First-principles data

r2SCAN+U predicts that Ba2LuFeO6 (Fm-3m) has a nearest-neighbour bond length d(Fe–O) of 1.89 Å, a nearest-neighbour bond length d(Lu–O) of 2.18 Å and a nearest-neighbour bond length d(Ba–O) of 2.88 Å.
r2SCAN+rVV10 gives MnInAlTe4 (I-4) a nearest-neighbour bond length d(Al–Te) of 2.63 Å, a nearest-neighbour bond length d(Mn–Te) of 2.73 Å and a nearest-neighbour bond length d(In–Te) of 2.80 Å.
r2SCAN meta-GGA gives monoclinic SrP₃ (C2/m) a NN P–P separation of 2.18 Å and a nearest-neighbour bond length d(Sr–P) of 3.07 Å.
r2SCAN meta-GGA predicts that orthorhombic PtLaO₃ (Pbcm) has a nearest-neighbour bond length d(Pt–O) of 1.95 Å and a nearest-neighbour bond length d(La–O) of 2.43 Å.
r2SCAN+rVV10 gives monoclinic BiSe₂ (C2/m) a NN Se–Se separation of 2.36 Å and a nearest-neighbour bond length d(Bi–Se) of 2.68 Å.
r2SCAN meta-GGA predicts that monoclinic InP₃O₉ (Cc) has a nearest-neighbour bond length d(P–O) of 1.48 Å and a nearest-neighbour bond length d(In–O) of 2.12 Å.
r2SCAN meta-GGA gives monoclinic Ag₂P₂O₇ (C2/m) a nearest-neighbour bond length d(P–O) of 1.51 Å and a nearest-neighbour bond length d(Ag–O) of 2.12 Å.
r2SCAN+rVV10 gives hexagonal WTe₂ (P-6m2) a nearest-neighbour bond length d(W–Te) of 2.72 Å.
r2SCAN meta-GGA predicts that GaCrSe3 (Pnma) has a nearest-neighbour bond length d(Ga–Se) of 2.38 Å and a nearest-neighbour bond length d(Cr–Se) of 2.56 Å.
r2SCAN meta-GGA predicts that tetragonal TaTi₄C₅ (I4/m) has a nearest-neighbour bond length d(Ti–C) of 2.16 Å and a nearest-neighbour bond length d(Ta–C) of 2.18 Å.
r2SCAN meta-GGA gives lacroixite (NaAlPO₄F) a nearest-neighbour bond length d(P–O) of 1.54 Å, a nearest-neighbour bond length d(Al–F) of 1.81 Å and a nearest-neighbour bond length d(Na–F) of 2.16 Å.
r2SCAN meta-GGA predicts that Ti4ON3 (Pm-3m) has a nearest-neighbour bond length d(Ti–N) of 2.12 Å and a nearest-neighbour bond length d(Ti–O) of 2.12 Å.
r2SCAN+rVV10 predicts that tetragonal Pb₂RbBr₅ (I4/mcm) has a nearest-neighbour bond length d(Pb–Br) of 2.93 Å and a nearest-neighbour bond length d(Rb–Br) of 3.57 Å.
r2SCAN meta-GGA predicts that IrTe2 (C2/m) has a nearest-neighbour bond length d(Ir–Te) of 2.61 Å.
r2SCAN+U predicts that triclinic CrMgSF₅ (P-1) has a NN S–S separation of 1.89 Å, a nearest-neighbour bond length d(Cr–F) of 1.91 Å and a nearest-neighbour bond length d(Mg–F) of 1.94 Å.
r2SCAN meta-GGA predicts that hexagonal Al₃Hf₂C₄ (P6₃/mmc) has a nearest-neighbour bond length d(Al–C) of 1.92 Å and a nearest-neighbour bond length d(Hf–C) of 2.30 Å.
r2SCAN+U predicts that triclinic LiNiSO₄F (P-1) has a nearest-neighbour bond length d(S–O) of 1.47 Å, a nearest-neighbour bond length d(Li–F) of 1.81 Å and a nearest-neighbour bond length d(Ni–F) of 1.96 Å.
r2SCAN+rVV10 gives monoclinic ZnSr₂SbN (P2₁/m) a nearest-neighbour bond length d(Zn–N) of 1.89 Å, a nearest-neighbour bond length d(Sr–N) of 2.47 Å and a nearest-neighbour bond length d(Zn–Sb) of 2.60 Å.
r2SCAN meta-GGA gives orthorhombic AlLiK₂P₂ (Ibam) a nearest-neighbour bond length d(Al–P) of 2.42 Å, a nearest-neighbour bond length d(Li–P) of 2.64 Å and a nearest-neighbour bond length d(K–P) of 3.29 Å.
r2SCAN meta-GGA predicts that Ta2Se3 (P21/m) has a nearest-neighbour bond length d(Ta–Se) of 2.51 Å.
r2SCAN+U predicts that Zn4MnO5 (P3m1) has a nearest-neighbour bond length d(Zn–O) of 1.97 Å and a nearest-neighbour bond length d(Mn–O) of 2.02 Å.
r2SCAN meta-GGA gives cubic NiMgSrH₄ (P2₁3) a nearest-neighbour bond length d(Ni–H) of 1.58 Å, a nearest-neighbour bond length d(Mg–H) of 2.14 Å and a nearest-neighbour bond length d(Sr–H) of 2.51 Å.
r2SCAN meta-GGA gives xenotime-type HoAsO₄ a nearest-neighbour bond length d(As–O) of 1.69 Å and a nearest-neighbour bond length d(Ho–O) of 2.28 Å.
r2SCAN+U gives triclinic Ti₂S₃O₁₂ (P-1) a nearest-neighbour bond length d(S–O) of 1.46 Å and a nearest-neighbour bond length d(Ti–O) of 1.99 Å.